Relaxed structures from a DFT study of Au on Ga's site in GaAl3P4 (P-43m)

They can include metastable forms and reference structures, such as a clean host or a free molecule. Learned potentials proposed many of the starting structures, and made any amorphous part.

A periodic cell (Al18AuGa5P24), relaxed in r2SCAN:
48
Lattice="-5.4726 -5.4726 5.4726 -5.4726 5.4726 5.4726 -5.4726 0 -10.9453" pbc="T T T"
P -6.892 1.387 -6.835
Al -8.215 -2.802 -5.472
Ga -5.52 -0.002 -5.496
Al -8.21 2.816 -5.473
P -4.149 1.372 -4.152
P -12.262 -1.425 -4.15
P -6.87 -1.387 -4.116
P -9.59 1.424 -4.125
P -9.484 -4.196 -4.01
Al -13.573 0.009 -2.823
Al -8.227 0.019 -2.769
Al -2.815 -0.023 -2.83
Al -10.932 -2.798 -2.741
Al -10.944 2.808 -2.744
P -9.566 -1.377 -1.396
P -4.13 -1.357 -1.393
P -12.278 1.376 -1.395
P -6.852 1.361 -1.382
P -9.569 4.11 -1.345
Al -8.209 -2.736 -0.003
Ga -10.921 0 -0.01
Ga -5.491 -0.002 0.003
Al -8.207 2.723 -0.002
P -6.845 4.113 1.339
P -12.285 -1.353 1.386
P -6.848 -1.378 1.388
P -9.562 1.362 1.378
P -4.139 1.378 1.389
P -1.465 -1.267 1.461
Al -5.482 -2.799 2.734
Al -10.934 -2.741 2.737
Al -10.955 2.73 2.729
Al -5.471 2.809 2.738
Al -13.601 -0.022 2.823
Al -8.188 0.018 2.763
Al -2.84 0.014 2.815
P -6.935 -4.197 4.006
P -9.546 -1.387 4.11
P -4.15 -1.427 4.141
P -12.268 1.374 4.147
P -6.826 1.424 4.119
Al -8.2 -2.801 5.465
Ga -10.895 0 5.487
Ga -5.47 0.011 5.468
Al -8.204 2.816 5.468
Au -5.471 5.468 5.469
P -9.522 1.386 6.831
P -9.477 -1.27 9.477

A periodic cell (Al18AuGa5P24, atomic moments summing to 1.1 μB), relaxed in r2SCAN:
48
Lattice="-5.4726 -5.4726 5.4726 -5.4726 5.4726 5.4726 -5.4726 0 -10.9453" pbc="T T T"
P -6.83 1.358 -6.85
Al -8.188 -2.73 -5.497
Ga -5.464 -0.006 -5.482
Al -8.175 2.742 -5.489
P -9.531 -4.091 -4.106
P -6.842 -1.363 -4.11
P -9.571 1.396 -4.122
Al -10.95 -2.75 -2.757
Al -13.624 0.011 -2.78
Al -8.211 0.017 -2.753
Al -10.942 2.768 -2.756
Al -5.477 -2.737 -2.745
Al -2.755 -0.01 -2.735
P -6.842 -4.099 -1.37
P -14.928 -1.37 -1.446
P -9.565 -1.373 -1.391
P -4.12 -1.373 -1.371
P -12.292 1.378 -1.386
P -6.84 1.369 -1.367
P -9.564 4.108 -1.377
Al -8.209 -2.731 -0.003
Ga -10.935 -0.002 -0.016
Ga -5.479 -0.006 0.007
Al -8.206 2.737 -0.002
P -9.575 -4.099 1.365
P -12.294 -1.369 1.364
P -6.85 -1.374 1.385
P -1.48 -1.361 1.438
P -9.574 1.37 1.363
P -4.125 1.377 1.377
P -6.85 4.111 1.372
Al -10.94 -2.735 2.738
Al -13.661 -0.012 2.73
Al -8.204 0.017 2.747
Al -5.471 2.766 2.748
Al -5.467 -2.75 2.753
Al -2.791 0.014 2.773
P -6.893 -4.087 4.105
P -9.575 -1.362 4.104
P -4.124 -1.372 4.122
P -6.844 1.397 4.116
Al -8.23 -2.726 5.492
Ga -10.95 -0.005 5.475
Ga -5.47 0.014 5.468
Al -8.236 2.745 5.484
Au -5.468 5.349 5.458
P -6.815 -1.369 6.816
P -9.585 1.36 6.847

A periodic cell (Al18AuGa5P24, charge +2, atomic moments summing to 1.1 μB), relaxed in r2SCAN:
48
Lattice="-5.4726 -5.4726 5.4726 -5.4726 5.4726 5.4726 -5.4726 0 -10.9453" pbc="T T T"
P -6.861 1.376 -6.828
Al -8.182 -2.743 -5.511
Ga -5.486 -0.011 -5.473
Al -8.189 2.765 -5.432
P -12.289 -1.391 -4.126
P -6.856 -1.381 -4.108
P -9.575 1.386 -4.117
P -9.507 -4.133 -4.036
Al -2.801 -0.052 -2.806
Al -13.607 0.045 -2.802
Al -8.206 0.007 -2.75
Al -10.97 -2.743 -2.717
Al -5.465 2.723 -2.732
Al -10.893 2.763 -2.734
P -6.823 -4.095 -1.355
P -9.555 -1.378 -1.389
P -4.134 -1.36 -1.381
P -14.981 -1.33 -1.431
P -12.286 1.378 -1.39
P -6.845 1.366 -1.374
P -9.568 4.111 -1.35
Al -8.208 -2.744 -0.003
Ga -10.913 -0.002 -0.01
Ga -5.499 -0.003 0.002
Al -8.207 2.719 -0.004
P -9.593 -4.097 1.347
P -6.845 4.115 1.34
P -12.278 -1.357 1.373
P -6.856 -1.38 1.382
P -1.441 -1.333 1.429
P -9.567 1.368 1.371
P -4.133 1.379 1.384
Al -5.446 -2.745 2.712
Al -8.207 0.004 2.743
Al -10.951 2.724 2.724
Al -5.523 2.764 2.724
Al -13.611 -0.051 2.798
Al -2.807 0.046 2.793
P -6.915 -4.135 4.037
P -9.56 -1.381 4.099
P -4.127 -1.394 4.121
P -6.839 1.386 4.11
Al -8.222 2.764 5.424
Au -5.472 -5.454 5.474
Al -8.233 -2.742 5.503
Ga -10.925 -0.007 5.46
Ga -5.471 0.016 5.469
P -9.555 1.377 6.827

A periodic cell (Al18AuGa5P24, charge +4), relaxed in r2SCAN with forces of up to 0.15 eV/Å left:
48
Lattice="-5.4726 -5.4726 5.4726 -5.4726 5.4726 5.4726 -5.4726 0 -10.9453" pbc="T T T"
P -6.814 1.265 -6.93
Al -8.13 -2.627 -5.567
Ga -5.432 -0.056 -5.505
Au -10.863 -5.405 -5.444
Al -8.13 2.333 -5.396
P -9.445 -3.98 -4.091
P -6.825 -1.352 -4.116
P -9.645 1.262 -4.083
P -4.127 1.347 -4.131
Al -10.842 2.863 -2.867
Al -11.027 -2.726 -2.779
Al -8.224 -0.063 -2.741
Al -2.83 -0.038 -2.688
Al -13.523 0.118 -2.7
Al -5.464 2.578 -2.679
P -12.197 1.554 -1.454
P -9.583 -1.433 -1.411
P -4.175 -1.408 -1.36
P -6.919 1.334 -1.36
P -9.519 4.144 -1.436
P -6.809 -4.079 -1.336
P -14.238 -0.913 -0.468
Ga -10.828 0.123 -0.158
Al -8.226 -2.752 0.003
Ga -5.54 -0.067 -0.003
Al -8.237 2.759 -0.026
P -12.528 -1.131 1.01
P -1.442 -1.349 1.295
P -9.567 1.383 1.349
P -6.896 -1.411 1.403
P -4.176 1.35 1.357
P -6.9 4.155 1.375
Al -5.849 2.443 2.487
Al -8.273 -0.036 2.717
Al -2.829 -0.015 2.71
Al -10.963 2.721 2.709
Al -5.516 -2.779 2.773
Al -13.622 0.076 2.783
P -9.688 -1.365 4.059
P -4.159 -1.387 4.084
P -6.958 -4.131 4.189
P -6.936 1.309 4.156
Al -8.349 -2.701 5.488
Ga -5.529 -0.06 5.457
Ga -10.959 -0.003 5.495
Al -8.312 2.701 5.461
P -6.928 -1.387 6.841
P -9.602 1.316 6.938

A periodic cell (Al18AuGa5P24, charge -2), relaxed in r2SCAN:
48
Lattice="-5.4726 -5.4726 5.4726 -5.4726 5.4726 5.4726 -5.4726 0 -10.9453" pbc="T T T"
Al -8.187 -0.035 -8.219
P -6.823 1.365 -6.852
P -9.571 -1.363 -6.831
Ga -10.936 -0.009 -5.468
Ga -5.454 0.015 -5.494
Al -8.208 2.742 -5.513
Al -8.215 -2.731 -5.431
P -9.529 -4.048 -4.053
P -12.299 -1.363 -4.104
P -6.813 -1.34 -4.1
P -9.574 1.386 -4.102
P -12.339 4.064 -4.057
Al -10.908 -2.732 -2.742
Al -5.461 -2.715 -2.721
Al -13.684 -0.035 -2.716
Al -8.21 0.018 -2.743
Al -2.709 0.052 -2.721
Al -10.984 2.738 -2.73
P -15.002 -1.41 -1.406
P -4.072 -1.364 -1.368
P -6.834 1.385 -1.373
P -9.562 4.101 -1.377
P -6.826 -4.09 -1.346
P -9.574 -1.337 -1.347
P -12.323 1.362 -1.34
Al -8.198 -2.708 0.007
Au -16.407 0.003 0.004
Ga -10.958 0.011 0.021
Ga -5.442 0.014 -0.018
Al -8.199 2.756 0.007
P -9.573 -4.089 1.358
P -12.324 -1.363 1.38
P -6.821 -1.332 1.357
P -9.569 1.383 1.38
P -4.078 1.36 1.351
P -6.836 4.105 1.389
Al -10.938 -2.715 2.733
Al -13.688 0.05 2.734
Al -5.415 2.738 2.741
Al -5.489 -2.73 2.751
Al -8.189 0.021 2.751
P -6.868 -4.045 4.065
P -9.58 -1.341 4.109
P -6.826 1.388 4.113
Al -8.184 -2.732 5.444
Ga -10.943 0.012 5.501
Al -8.191 2.742 5.526
P -9.577 1.363 6.863

A periodic cell (Al18AuGa5P24, charge -1, atomic moments summing to 0.6 μB), relaxed in r2SCAN:
48
Lattice="-5.4726 -5.4726 5.4726 -5.4726 5.4726 5.4726 -5.4726 0 -10.9453" pbc="T T T"
P -6.86 1.37 -6.846
Al -8.222 -2.774 -5.456
Ga -5.492 -0.002 -5.498
Al -8.212 2.775 -5.497
P -6.849 -1.369 -4.113
P -9.585 1.401 -4.117
P -9.509 -4.125 -4.029
Al -13.629 -0.014 -2.775
Al -8.22 0.016 -2.759
Al -2.77 0.011 -2.785
Al -10.926 -2.768 -2.746
Al -5.476 -2.731 -2.737
Al -10.969 2.769 -2.744
P -9.573 -1.361 -1.378
P -4.104 -1.364 -1.386
P -12.301 1.364 -1.369
P -6.846 1.371 -1.378
P -9.571 4.101 -1.368
P -6.812 -4.096 -1.338
Al -8.208 -2.724 -0.002
Ga -10.941 -0.002 0.003
Ga -5.474 -0.004 -0.01
Al -8.208 2.738 -0.002
P -9.604 -4.097 1.333
P -12.31 -1.362 1.38
P -6.841 -1.361 1.373
P -1.439 -1.343 1.438
P -9.57 1.371 1.374
P -4.116 1.363 1.363
P -6.843 4.103 1.361
Al -5.489 -2.771 2.74
Al -10.941 -2.731 2.731
Al -5.446 2.769 2.736
Al -13.645 0.012 2.779
Al -8.196 0.016 2.753
Al -2.785 -0.011 2.768
P -6.91 -4.125 4.026
P -9.568 -1.369 4.107
P -4.129 -1.398 4.124
P -6.83 1.401 4.11
Al -8.196 -2.773 5.449
Ga -10.923 0.001 5.49
Ga -5.471 -0.002 5.468
Al -8.2 2.775 5.49
Au -5.469 5.463 5.467
P -6.813 -1.397 6.812
P -9.553 1.371 6.84
P -9.5 -1.348 9.499

A periodic cell (Al18AuGa5P24, charge +1, atomic moments summing to 0.6 μB), relaxed in r2SCAN:
48
Lattice="-5.4726 -5.4726 5.4726 -5.4726 5.4726 5.4726 -5.4726 0 -10.9453" pbc="T T T"
P -9.614 -1.389 -6.802
P -6.853 1.382 -6.827
Al -8.197 -2.759 -5.5
Ga -10.937 0.036 -5.475
Ga -5.482 -0.006 -5.472
Al -8.176 2.795 -5.462
P -9.526 -4.156 -4.075
P -12.259 -1.389 -4.148
P -6.862 -1.376 -4.111
P -9.575 1.429 -4.124
Al -13.565 0.041 -2.837
Al -8.215 0.027 -2.761
Al -2.781 -0.037 -2.782
Al -10.953 -2.766 -2.744
Al -10.923 2.802 -2.741
P -14.906 -1.286 -1.482
P -6.824 -4.09 -1.359
P -9.556 -1.377 -1.4
P -4.134 -1.355 -1.38
P -12.279 1.389 -1.397
P -6.842 1.37 -1.372
P -9.559 4.119 -1.354
Al -8.204 -2.732 0
Ga -10.912 0.009 -0.019
Ga -5.49 0.003 0.013
Al -8.201 2.731 -0.001
P -6.839 4.124 1.346
P -9.584 -4.094 1.358
P -6.846 -1.38 1.399
P -12.269 -1.35 1.375
P -9.561 1.37 1.371
P -4.129 1.387 1.392
P -1.496 -1.279 1.476
Al -5.45 -2.767 2.743
Al -10.93 -2.736 2.745
Al -10.949 2.735 2.723
Al -5.482 2.8 2.734
Al -13.622 -0.033 2.777
Al -8.19 0.024 2.758
Al -2.836 0.046 2.831
P -6.886 -4.157 4.074
P -9.542 -1.377 4.108
P -6.828 1.428 4.119
Al -8.208 -2.758 5.497
Ga -10.916 0.001 5.464
Al -8.223 2.795 5.46
Au -5.463 5.31 5.464
P -9.548 1.383 6.828

A periodic cell (Al18AuGa5P24, charge +1, atomic moments summing to 1.6 μB), relaxed in r2SCAN:
48
Lattice="-5.4726 -5.4726 5.4726 -5.4726 5.4726 5.4726 -5.4726 0 -10.9453" pbc="T T T"
P -6.837 1.371 -6.84
Al -8.183 -2.712 -5.499
Ga -5.468 -0.005 -5.473
Al -8.194 2.726 -5.446
P -9.529 -4.057 -4.061
P -6.838 -1.365 -4.101
P -9.572 1.362 -4.105
Al -2.757 -0.021 -2.759
Al -10.966 -2.712 -2.72
Al -8.201 0.003 -2.737
Al -10.91 2.725 -2.725
Al -5.471 2.73 -2.734
P -6.837 -4.097 -1.369
P -9.563 -1.365 -1.371
P -4.111 -1.369 -1.376
P -12.309 1.37 -1.37
P -6.839 1.37 -1.368
P -9.57 4.108 -1.367
Al -8.207 -2.739 -0.004
Ga -10.937 -0.005 -0.001
Ga -5.476 -0.003 -0.007
Al -8.208 2.732 -0.004
P -9.578 -4.097 1.361
P -12.302 -1.369 1.37
P -6.849 -1.366 1.363
P -1.416 -1.412 1.414
P -9.575 1.371 1.363
P -4.106 1.371 1.366
P -6.846 4.108 1.36
Al -5.449 -2.712 2.712
Al -8.213 0.002 2.728
Al -10.944 2.731 2.727
Al -5.507 2.725 2.718
Al -13.657 -0.022 2.752
Al -2.752 0.026 2.752
P -6.886 -4.058 4.055
P -9.576 -1.366 4.092
P -4.103 -1.367 4.103
P -6.845 1.361 4.1
Al -8.221 2.725 5.441
Au -5.472 -5.468 5.473
Al -8.229 -2.712 5.492
Ga -10.946 -0.007 5.464
Ga -5.471 0.005 5.469
P -6.839 -1.363 6.838
P -9.581 1.37 6.835
Al -8.19 0.029 8.187
P -9.531 -1.409 9.528

A periodic cell (Al18AuGa5P24, charge +3, atomic moments summing to 0.5 μB), relaxed in r2SCAN:
48
Lattice="-5.4726 -5.4726 5.4726 -5.4726 5.4726 5.4726 -5.4726 0 -10.9453" pbc="T T T"
P -6.78 1.248 -6.944
Al -8.127 -2.615 -5.559
Au -10.854 -5.392 -5.467
Ga -5.408 -0.053 -5.503
Al -8.143 2.286 -5.43
P -9.47 -3.93 -4.122
P -6.808 -1.342 -4.116
P -9.632 1.237 -4.065
P -4.113 1.353 -4.121
Al -10.855 2.836 -2.855
Al -11.012 -2.704 -2.78
Al -8.214 -0.073 -2.723
Al -2.803 -0.011 -2.655
Al -5.5 2.611 -2.726
Al -13.552 0.101 -2.643
P -6.826 -4.075 -1.352
P -9.589 -1.419 -1.384
P -6.907 1.345 -1.364
P -12.203 1.55 -1.44
P -9.512 4.141 -1.449
P -4.152 -1.408 -1.344
P -14.276 -1.031 -0.494
Ga -10.865 0.117 -0.14
Al -8.222 -2.745 0.006
Ga -5.528 -0.054 -0.003
Al -8.241 2.758 -0.03
P -12.551 -1.152 1.014
P -9.577 1.387 1.347
P -6.886 -1.398 1.396
P -4.154 1.357 1.361
P -6.906 4.149 1.386
Al -5.838 2.437 2.495
Al -8.28 -0.036 2.71
Al -2.777 -0.044 2.673
Al -13.661 0.102 2.739
Al -10.956 2.734 2.718
Al -5.521 -2.762 2.78
P -9.714 -1.353 4.05
P -4.139 -1.367 4.068
P -6.941 -4.076 4.206
P -6.939 1.296 4.157
Al -8.352 -2.674 5.477
Ga -5.522 -0.069 5.464
Ga -10.98 0.008 5.499
Al -8.313 2.673 5.495
P -6.883 4.069 6.741
P -6.942 -1.368 6.856
P -9.621 1.3 6.953

A periodic cell (Al36AuGa11P48, atomic moments summing to 1.1 μB), relaxed in r2SCAN:
96
Lattice="5.4726 10.9453 5.4726 5.4726 5.4726 -10.9453 -5.4726 10.9453 -5.4726" pbc="T T T"
Al 0.012 13.687 -13.679
P 1.375 15.042 -12.301
P 4.1 23.267 -12.316
Ga -0.01 10.961 -10.95
Al 2.741 13.67 -10.941
Ga 0.001 16.414 -10.942
Al 2.732 19.152 -10.95
Ga 5.47 21.892 -10.946
P 4.106 9.554 -9.584
P 1.374 12.307 -9.572
P -1.367 15.041 -9.574
P 4.103 15.044 -9.577
P 1.37 17.786 -9.575
P 6.814 17.795 -9.602
P 4.093 20.526 -9.58
Al 2.73 5.485 -8.214
Al -0.001 8.212 -8.212
Al 5.479 8.182 -8.221
Al 2.742 10.926 -8.214
Al -2.732 10.957 -8.205
Al 0.008 13.678 -8.207
Al 5.469 13.675 -8.211
Al 2.735 16.412 -8.21
Al 8.165 16.425 -8.248
Al 0 19.151 -8.21
Al 5.461 19.156 -8.215
Al 2.731 21.894 -8.212
P 6.83 15.054 -6.851
P 9.48 17.813 -6.925
P 4.104 6.837 -6.844
P 1.374 9.568 -6.841
P 6.837 9.572 -6.849
P -1.36 12.313 -6.84
P 4.097 12.31 -6.848
P 1.369 15.05 -6.837
P 4.095 17.789 -6.845
P 1.367 20.523 -6.844
P 6.821 20.534 -6.845
P 4.09 23.271 -6.845
Al 2.73 2.739 -5.47
Ga 0.001 5.483 -5.476
Al -2.718 8.208 -5.455
Al 2.742 8.202 -5.471
Ga 0.008 10.939 -5.47
Ga 5.47 10.945 -5.478
Al -2.736 13.66 -5.466
Al 2.736 13.678 -5.472
Al 8.205 13.696 -5.486
Ga -0.002 16.423 -5.471
Ga 5.467 16.419 -5.474
Al 2.733 19.158 -5.473
Al 8.189 19.159 -5.494
P 1.381 6.833 -4.097
P -1.344 9.567 -4.092
P 4.106 9.575 -4.104
P 1.374 12.312 -4.101
P 6.841 12.322 -4.108
P -1.368 15.048 -4.106
P 9.563 15.029 -4.077
P 4.1 15.05 -4.104
P 1.365 17.801 -4.096
P 6.837 17.792 -4.11
P 4.1 20.525 -4.106
P -4.028 12.283 -4.039
Al 2.737 5.453 -2.729
Al 0.016 8.197 -2.726
Al -2.693 10.923 -2.698
Al 2.739 10.94 -2.733
Al 0.003 13.681 -2.737
Al 5.469 13.683 -2.738
Al -2.735 16.412 -2.736
Al 2.733 16.421 -2.737
Al -0.007 19.177 -2.721
P 1.366 4.083 -1.365
P -1.365 6.832 -1.367
P 4.1 6.84 -1.372
P 1.377 9.571 -1.364
P -1.354 12.321 -1.357
P 4.101 12.318 -1.371
P 1.369 15.053 -1.372
P 6.838 15.05 -1.372
P 4.106 17.791 -1.378
P 1.409 20.505 -1.359
Au -0.029 0.106 -0.04
Ga 0.004 5.459 0.003
Al 2.742 8.205 0.007
Ga -0.004 10.941 -0.005
Ga 5.472 10.947 -0.002
Al 2.734 13.685 -0.001
P 1.371 6.837 1.371
P 4.101 9.584 1.367
P 6.838 12.314 1.373
P 4.106 15.057 1.36
P 1.37 17.787 1.37
Al 5.454 13.678 2.73
Al 2.735 16.414 2.735

A periodic cell (Al36AuGa11P48, charge -2), relaxed in r2SCAN:
96
Lattice="5.4726 10.9453 5.4726 5.4726 5.4726 -10.9453 -5.4726 10.9453 -5.4726" pbc="T T T"
P 1.364 15.048 -12.33
Al 2.725 13.687 -10.957
Ga -0.003 16.414 -10.961
Al 2.736 19.157 -10.951
P 4.104 9.563 -9.578
P 1.371 12.311 -9.579
P -1.369 15.046 -9.577
P 4.11 15.039 -9.583
P 1.369 17.784 -9.576
P 4.107 20.519 -9.578
Al 5.511 8.194 -8.221
Al 2.741 10.93 -8.219
Al -0.008 13.666 -8.208
Al 5.484 13.685 -8.197
Al 2.744 16.409 -8.217
Al 5.482 19.153 -8.209
Al 2.739 21.889 -8.205
Al 5.428 24.637 -8.224
P 4.098 6.841 -6.856
P 1.369 15.043 -6.854
P 1.368 9.573 -6.841
P 6.835 9.593 -6.827
P -1.384 12.314 -6.846
P 4.097 12.311 -6.844
P 6.858 15.042 -6.839
P 4.105 17.781 -6.847
P 1.369 20.518 -6.84
P 6.834 20.533 -6.842
P 4.098 23.251 -6.826
Al 2.737 8.193 -5.479
Ga -0.017 10.942 -5.475
Ga 5.47 10.945 -5.458
Al 2.736 13.68 -5.473
Ga 0.013 16.419 -5.475
Ga 5.493 16.413 -5.473
Al 8.222 19.136 -5.511
Al 2.75 19.155 -5.468
Ga 5.471 21.884 -5.482
Al -2.75 13.666 -5.433
Al 8.223 13.689 -5.426
P 1.365 6.839 -4.101
P -1.386 9.575 -4.108
P 4.091 9.571 -4.103
P 1.369 12.312 -4.103
P 6.823 12.302 -4.091
P -4.068 12.351 -4.067
P 4.105 15.045 -4.104
P 9.539 15.013 -4.069
P -1.355 15.065 -4.111
P 1.381 17.775 -4.123
P 6.859 17.78 -4.101
P 4.13 20.519 -4.115
Al -2.756 10.98 -2.755
Al 2.725 5.458 -2.731
Al -0.014 8.214 -2.747
Al 5.472 8.208 -2.736
Al 2.728 10.937 -2.728
Al -0.007 13.684 -2.737
Al 5.478 13.682 -2.723
Al -2.725 16.42 -2.725
Al 2.74 16.417 -2.734
Al 8.221 16.368 -2.747
Al 5.479 19.139 -2.748
Al 0.046 19.161 -2.723
Al 2.726 21.841 -2.724
P 1.366 4.09 -1.368
P -1.375 6.842 -1.374
P 4.101 6.839 -1.375
P 1.362 9.566 -1.363
P -1.366 12.314 -1.365
P 4.098 12.309 -1.368
P 1.367 15.046 -1.367
P -1.371 17.804 -1.372
P 4.118 17.778 -1.374
P 1.403 20.486 -1.407
P 6.831 15.046 -1.343
Au 0 0.001 0
Ga -0.001 5.462 0
Al 2.747 8.212 0.012
Ga 5.472 10.94 0.019
Ga -0.001 10.96 0
Al 2.736 13.681 0.01
Al 8.197 13.666 0.008
Ga 0 16.436 -0.001
Ga 5.462 16.411 -0.002
Al 2.72 19.165 -0.044
P 1.371 6.841 1.372
P 4.106 9.57 1.385
P 1.365 12.308 1.364
P 6.844 12.307 1.387
P 4.103 15.061 1.362
P 1.369 17.803 1.369
Al 5.433 13.663 2.75
Al 2.724 16.416 2.725
Al 2.757 10.978 2.758
P 4.069 12.349 4.069

A periodic cell (Al36AuGa11P48, charge -1, atomic moments summing to 0.6 μB), relaxed in r2SCAN:
96
Lattice="5.4726 10.9453 5.4726 5.4726 5.4726 -10.9453 -5.4726 10.9453 -5.4726" pbc="T T T"
P 1.422 17.752 -14.979
Al -0.022 13.714 -13.69
P 1.373 15.044 -12.306
Al 2.736 13.673 -10.945
Ga 0 16.416 -10.946
Al 2.738 19.16 -10.946
P 4.106 9.545 -9.584
P 1.377 12.302 -9.576
P -1.366 15.039 -9.576
P 4.106 15.042 -9.581
P 1.372 17.789 -9.574
P 4.106 20.533 -9.582
Al 5.492 8.172 -8.216
Al 2.743 10.917 -8.217
Al 0.005 13.668 -8.209
Al 5.473 13.676 -8.206
Al 2.741 16.412 -8.213
Al 5.476 19.161 -8.215
Al 2.737 21.897 -8.21
P 4.102 17.79 -6.852
P 9.506 17.773 -6.901
P 4.095 6.841 -6.836
P 1.37 9.566 -6.838
P 6.839 9.582 -6.841
P -1.369 12.311 -6.85
P 4.096 12.306 -6.848
P 1.369 15.046 -6.848
P 6.837 15.049 -6.849
P 1.365 20.524 -6.846
P 6.84 20.53 -6.849
P 4.098 23.267 -6.843
Al 2.735 8.198 -5.464
Ga -0.003 10.942 -5.474
Ga 5.475 10.949 -5.468
Al 2.736 13.679 -5.476
Ga 0.002 16.416 -5.472
Ga 5.476 16.42 -5.475
Al 8.213 19.125 -5.507
Al 2.742 19.158 -5.478
Ga 5.479 21.894 -5.495
Al -2.754 13.635 -5.45
Al 8.224 13.726 -5.45
P 1.37 6.829 -4.093
P -1.362 9.571 -4.1
P 4.099 9.577 -4.102
P 1.369 12.316 -4.103
P 6.842 12.325 -4.103
P -1.373 15.048 -4.108
P 4.1 15.05 -4.107
P 1.372 17.79 -4.111
P 6.84 17.79 -4.103
P 4.135 20.521 -4.136
P 9.524 15.079 -4.034
Al 2.764 21.872 -2.77
Al 2.728 5.443 -2.728
Al 0 8.201 -2.737
Al 5.47 8.206 -2.736
Al -2.707 10.941 -2.707
Al 2.73 10.942 -2.732
Al 0 13.687 -2.734
Al 5.47 13.687 -2.731
Al -2.726 16.427 -2.727
Al 2.736 16.424 -2.737
Al 8.175 16.41 -2.708
Al 0.03 19.191 -2.73
Al 5.471 19.15 -2.744
P 1.36 4.069 -1.365
P -1.371 6.834 -1.372
P 4.097 6.833 -1.376
P 1.366 9.569 -1.367
P -1.353 12.322 -1.354
P 4.094 12.319 -1.373
P 1.366 15.06 -1.367
P -1.367 17.822 -1.371
P 4.107 17.788 -1.373
P 1.44 20.534 -1.429
P 6.816 15.047 -1.34
Ga -0.002 5.451 -0.001
Al 2.739 8.204 0.001
Ga 0 10.949 -0.001
Ga 5.468 10.948 0.003
Al 2.732 13.689 0.003
Al 8.2 13.675 0.002
Ga 0.001 16.448 0
Ga 5.456 16.418 0.007
Al 2.733 19.184 -0.029
P 1.35 12.319 1.348
P 1.367 6.836 1.368
P 4.099 9.575 1.363
P 6.842 12.312 1.371
P 4.1 15.055 1.371
P 1.371 17.819 1.366
Al 2.712 10.956 2.71
Al 5.437 13.644 2.745
Al 2.725 16.422 2.725
Au 5.473 10.942 5.459

A periodic cell (Al36AuGa11P48, charge +1, atomic moments summing to 1.6 μB), relaxed in r2SCAN:
96
Lattice="5.4726 10.9453 5.4726 5.4726 5.4726 -10.9453 -5.4726 10.9453 -5.4726" pbc="T T T"
Al 0.011 13.675 -13.667
Al 2.746 16.406 -13.668
P 1.367 15.05 -12.309
Al 2.733 8.218 -10.912
Ga 0.002 10.955 -10.94
Al -2.727 13.693 -10.946
Al 2.742 13.684 -10.941
Ga 0.002 16.42 -10.936
Al 2.732 19.148 -10.946
P 4.108 9.59 -9.573
P 1.377 12.317 -9.576
P 6.845 12.316 -9.571
P -1.364 15.05 -9.571
P 4.106 15.053 -9.577
P 1.372 17.787 -9.573
P 6.841 17.791 -9.575
P 4.108 20.515 -9.584
P 6.843 23.261 -9.572
Al 2.718 5.497 -8.193
Al 0 8.218 -8.199
Al 5.45 8.219 -8.195
Al 2.736 10.95 -8.202
Al 8.204 10.938 -8.211
Al -2.716 10.97 -8.226
Al 0.011 13.685 -8.21
Al 5.469 13.682 -8.214
Al 2.737 16.416 -8.21
Al 0.002 19.151 -8.21
Al 5.471 19.151 -8.206
Al 2.739 21.879 -8.216
P 4.101 6.843 -6.833
P 1.375 9.577 -6.838
P 6.837 9.579 -6.837
P -1.359 12.318 -6.843
P 4.103 12.322 -6.845
P 1.377 15.048 -6.841
P 6.836 15.053 -6.844
P 4.097 17.791 -6.844
P 1.363 20.527 -6.846
P 6.845 20.514 -6.833
P 4.091 23.254 -6.842
Ga 0.003 5.482 -5.473
Al -2.724 8.203 -5.458
Al 2.736 8.211 -5.463
Au -5.462 10.927 -5.461
Ga 0.009 10.946 -5.471
Ga 5.459 10.948 -5.47
Al -2.724 13.696 -5.497
Al 2.736 13.679 -5.47
Al 8.189 13.668 -5.492
Ga 0.002 16.419 -5.486
Ga 5.462 16.419 -5.477
Al 2.728 19.158 -5.482
P 1.368 6.845 -4.098
P -1.367 9.583 -4.104
P 4.105 9.575 -4.097
P 1.372 12.315 -4.102
P 6.837 12.309 -4.097
P -4.07 12.357 -4.071
P 9.522 15.013 -4.063
P -1.365 15.053 -4.107
P 4.099 15.054 -4.108
P 1.375 17.781 -4.107
P 6.828 17.788 -4.102
P 4.104 20.514 -4.112
Al -0.017 19.142 -2.755
Al 0.034 2.744 -2.742
Al -2.733 5.467 -2.733
Al 2.743 5.479 -2.74
Al 0.003 8.213 -2.733
Al 2.735 10.943 -2.737
Al 0.001 13.676 -2.741
Al 5.463 13.685 -2.743
Al 2.729 16.406 -2.732
P 1.372 4.12 -1.367
P -1.373 6.846 -1.375
P 4.101 6.849 -1.369
P 1.368 9.579 -1.369
P -1.368 12.32 -1.369
P 4.1 12.317 -1.375
P 1.362 15.041 -1.363
P 6.833 15.044 -1.37
P -1.37 17.786 -1.372
P 4.1 17.784 -1.38
P 1.411 20.488 -1.42
Ga -0.001 5.487 0
Al 2.729 8.208 -0.005
Ga 0 10.946 -0.001
Ga 5.468 10.948 -0.008
Al 2.739 13.677 0.001
Ga 0.001 16.416 0.001
P 4.103 9.576 1.361
P 6.847 12.315 1.356
P 4.112 15.041 1.373
Al 2.727 10.929 2.724
P 4.081 12.34 4.08
